Computed values

r²SCAN+rVV10 predicts that Ba3AgAs4 (Immm) has a plasma frequency of 1.76 eV, a rms Fermi velocity of 4.47 ×10⁵ m/s, a resistivity times mean free path of 75.4 ×10⁻¹⁶ Ω m², a lowest plasma frequency of 0.59 eV, a highest plasma frequency of 2.92 eV and a resistivity times mean free path along best axis of 27.9 ×10⁻¹⁶ Ω m².

DFT-r2SCAN gives Ca6SeS5 (C2/m) a field gradient Vzz (Se) of -0.118 ×10²¹ V/m² and a field gradient's asymmetry (Se) of 0.15.

DFT-r2SCAN predicts that BaPd$_{2}$GaSn (P4/nmm, no. 129) has a nearest neighbours (Pd–Ga) of 2.60 Å, a nearest neighbours (Pd–Sn) of 2.69 Å and a nearest neighbours (Ba–Ga) of 3.48 Å.

r²SCAN+U gives Li$_{2}$MnOF$_{3}$ (P4$_{1}$, no. 76) a formation energy of -2.8 eV per atom.

DFT-r2SCAN predicts that Ti$_{4}$C$_{2}$SbAs (P$\bar{6}$m2, no. 187) has an interband ε2 (0.5 eV) of 63, an interband ε2 (0.75 eV) of 52, an interband ε2 (1 eV) of 39, an interband ε2 (1.25 eV) of 34, an interband ε2 (1.5 eV) of 23 and an interband ε2 (2 eV) of 18.

DFT-r2SCAN predicts that Mg$_{2}$NiRuSb$_{2}$ (Ibam, no. 72) has a wavelength (dip in reflectance) of 480 nm and a reflectance (dip in reflectance) of 32 %.

r²SCAN+rVV10 gives Pb4Te2SeS (P2/m) a hole mass (along [101]) of 0.14 m_e, a hole mass (along b) of 0.15 m_e and a hole mass (along [10−1]) of 0.19 m_e.

r²SCAN+rVV10 gives Na$_{2}$BeTe$_{2}$ (Ibam, no. 72) an energy above hull of 14 meV/atom, a cohesive energy of 3.07 eV/atom, a density of 3.96 g/cm³ and a formation energy with spin-orbit coupling of -0.825 eV/atom.

DFT-r2SCAN predicts that Hf$_{2}$TiIn (P4/mmm, no. 123) has a reflectance (450 nm) of 52 %, a reflectance (550 nm) of 57 %, a reflectance (633 nm) of 58 % and a reflectance (650 nm) of 58 %.

r²SCAN+U gives AgCuF$_{3}$ (C2/m, no. 12) a field gradient Vzz (Ag) of 9.09 ×10²¹ V/m², a field gradient's asymmetry (Ag) of 0.50, a field gradient Vzz (Cu) of -21.6 ×10²¹ V/m², a field gradient's asymmetry (Cu) of 0.53, a quadrupole coupling size (Cu) of 115 MHz and a highest NQR line (Cu) of 60.1 MHz.

r²SCAN+rVV10 gives Ag$_{2}$InGaTe$_{4}$ (I$\bar{4}$, no. 82) an electron density of states mass of 0.078 m_e, an effective density of conduction states at 300 K of 5.4e+17 per cm³, a distance to the next conduction band of 1.38 eV, a hole mass of 0.48 m_e, a hole density of states mass of 0.59 m_e and an effective density of valence states at 300 K of 1.1e+19 per cm³.

DFT-r2SCAN predicts that MgTaPd$_{14}$ (P4/mmm, no. 123) has a calculated band gap of 0.0 eV.